Simulation summary

Compound; Space group; System; Method; Result
YGaAl2N4; Pmm2; -; PBEsol; "lowest optical phonon at the zone centre (negative if imaginary) 127.1 cm⁻¹; mean electronic relative permittivity 5.972; long-wavelength refractive index (mean over directions) 2.444"
TeP2O6F2; P-3; -; rVV10; lowest optical phonon at the zone centre (negative if imaginary) 54.43 cm⁻¹
Ag2CdSiSe3Te; Cm; (100) plane strained biaxially by -1.5%; PBEsol; lowest optical phonon at the zone centre (negative if imaginary) 20.84 cm⁻¹
CsScSeTe; R3m; -; PBEsol; "lowest optical phonon at the zone centre (negative if imaginary) 55.88 cm⁻¹; mean lattice thermal conductivity at 300 K 1.935 W/(m K); lattice thermal conductivity across the c axis at 300 K 2.195 W/(m K); lattice thermal conductivity along the c axis at 300 K 1.414 W/(m K); mean lattice thermal conductivity at 300 K with a single isotope of each element 1.945 W/(m K)"
HfMnCuRh; F-43m; lattice parameters set to HfMnIrRh values; PBEsol; lowest optical phonon at the zone centre (negative if imaginary) 111.6 cm⁻¹
SiGe; R-3m; -; GFN1-xTB (tight binding); lowest optical phonon at the zone centre (negative if imaginary) 48.44 cm⁻¹
SrTiF6; R-3m; (0001) plane strained biaxially by -1.5%; PBEsol; "lowest optical phonon at the zone centre (negative if imaginary) -48.72 cm⁻¹; mean electronic relative permittivity 2.707; long-wavelength refractive index (mean over directions) 1.645; birefringence (extraordinary less ordinary index) 0.040"
LuCuO2; R-3m; -1% biaxial strain in the (10-10) plane; MACE-MPA-0 (machine-learned potential); lowest optical phonon at the zone centre (negative if imaginary) 104.1 cm⁻¹
hexagonal CdTe; -; -1% [0001] uniaxial strain; optB88-vdW; lowest optical phonon at the zone centre (negative if imaginary) 27.42 cm⁻¹
Cr2Mn3Al; P4/mmm; (001) plane strained biaxially by +3%; PBEsol; lowest optical phonon at the zone centre (negative if imaginary) 66.82 cm⁻¹
L12 Pt3Ni; Pm-3m; under +6.75% shear between [110] and [001]; HSE06; lowest optical phonon at the zone centre (negative if imaginary) 105.8 cm⁻¹
cubic WO3; -; under +4.5% shear between [001] and [110]; r2SCAN; lowest optical phonon at the zone centre (negative if imaginary) -315.1 cm⁻¹
Mg2AuSn; P4/mmm; -; HSE06; lowest optical phonon at the zone centre (negative if imaginary) 56.71 cm⁻¹
Ca2MgSe3; Cc; -; PBEsol; "lowest optical phonon at the zone centre (negative if imaginary) 32.04 cm⁻¹; mean electronic relative permittivity 4.260; long-wavelength refractive index (mean over directions) 2.064"
CaAuO2; C2/m; -; PBEsol; lowest optical phonon at the zone centre (negative if imaginary) 76.38 cm⁻¹
Rb2CP2; C2/m; -; r2SCAN; "lowest optical phonon at the zone centre (negative if imaginary) 11.81 cm⁻¹; mean electronic relative permittivity 3.607; long-wavelength refractive index (mean over directions) 1.899"
ordered ZrNiGe0.5Si0.5; P4mm; -; MACE-MPA-0 (machine-learned potential); lowest optical phonon at the zone centre (negative if imaginary) 126.5 cm⁻¹
Pb3SnS4; C2/m; (001) plane strained biaxially by +1.5%; optPBE-vdW; lowest optical phonon at the zone centre (negative if imaginary) -55.27 cm⁻¹
Nb3Mo4Cu; I4/mmm; -; HSE12; lowest optical phonon at the zone centre (negative if imaginary) 92.58 cm⁻¹
Nb3W; Pm-3n; under +2.25% shear between [001] and [110]; PBEsol; lowest optical phonon at the zone centre (negative if imaginary) 101.6 cm⁻¹
In4GeBi2S; I-42m; lattice parameters set to In4GeSb2S values; PET-MAD-S 1.6 (machine-learned potential); lowest optical phonon at the zone centre (negative if imaginary) 32.68 cm⁻¹
NaAgGa2Te4; I-4; biaxially strained by -2.25% in the (001) plane, cell otherwise fixed; PET-OMat-S (machine-learned potential); lowest optical phonon at the zone centre (negative if imaginary) 17.24 cm⁻¹
NiCu4; I4/m; -; PBEsol; lowest optical phonon at the zone centre (negative if imaginary) 171.1 cm⁻¹
Cs2ZrCl6; P-3m1; +1.5% uniaxial strain along [1-100], other dimensions held; PET-OMAD-S (machine-learned potential); lowest optical phonon at the zone centre (negative if imaginary) 40.20 cm⁻¹